Calculated properties

TaNb2C3 (space group P-62c) by WC (remark: doubtful: it includes the strain energy of another functional's geometry) → mixing enthalpy with respect to P$\bar{6}$2m TaC and P$\bar{6}$2m NbC -14.53 meV atom⁻¹